First-principles data

Formula	Space group	Theory	Remark	Result	experiment
Ir2CuAgAl4	C222	TPSS	-	density of states N(E) averaged over approximately E_F ± 0.2 eV 0.082 states/eV per atom	-
intermetallic MnPd2	C2/m	r2SCAN	not the ground state	density of states N(E) averaged over approximately E_F ± 0.2 eV 0.367 states/eV per atom; spin polarization near the Fermi level -24.16 %; largest atomic spin magnetic moment 4.259 μ_B	MnPd2 (orthorhombic, Pnma): ordered moment = 4 μB (powder, for Mn, sample with 32 at% Mn, neutron diffraction)